Calculated properties

Calculations on the recoil ejection of N from the surface of (100) face of TiN with no adsorbed species (kick 50° from the outward normal at a random open azimuth to the N atom, which has 5 N-Ti bonds to the surface and is outermost, 0.71 nm² cell at 0 K, one trajectory after a recoil of 12.61 eV) with r2SCAN molecular dynamics yield a restoring force F acting on the recoiling N atom at 68.26 fs of 0.15 eV/Å.

Calculations on the recoil ejection of N from the surface of bare AlN(10-10) (kick along the outward normal to the N atom, which has 4 N-Al bonds to the surface and lies 0.84 Å below the highest atom, 0.93 nm² cell at 0 K, one trajectory after a recoil of 12.51 eV) with r2SCAN molecular dynamics yield a restoring force F acting on the recoiling N atom at 43.17 fs of 1.03 eV/Å, a restoring force F acting on the recoiling N atom at 56.76 fs of 0.75 eV/Å and a restoring force F acting on the recoiling N atom at 72.92 fs of 0.44 eV/Å.